First-principles data

an α-In2Se3-type monolayer of GaInSe3 (Se-Ga-Se-In-Se from the bottom), the polar form is the one with its fourfold metal below, uniform polarization reversal at fixed lattice by HSE06 on r²SCAN+rVV10 geometries (remark: not checked against measurements; not at this method's own saddle) -> polarization switching barrier starting from the polar form 428.13 meV per 5-atom cell